At the HSE06 level, CoGaS (Pmn21, orthorhombic) shows a min. optical phonon freq. at Γ (imag. as negative) of 82.35 cm⁻¹.